Ca<sub>2</sub>Ge<sub>3</sub>MgZn<sub>4</sub> (space group P-4m2, no. 115), neutral antisite Mg on the Ca sublattice, 30-site supercell / DFT (r2SCAN) / density of states within about 0.4 eV of the Fermi level 0.197 states/eV per atom